DFT results

Ta3MoC4 (space group R-3m) by PET-MAD-S 1.6 (machine-learned potential) => bulk modulus B 265 GPa
Ru3CuPtNi7 (space group Pmmm) by GGA-PBEsol => lowest optical phonon frequency at Γ (imaginary shown as negative) 89.78 cm^-1